Formula & Space group & Theory & Density-of-states mass of the electrons in HSE06 [mₑ] \\
\hline
monoclinic InAlO3 & #12 & HSE06 with spin-orbit coupling where it matters, at 300 K & 0.32 \\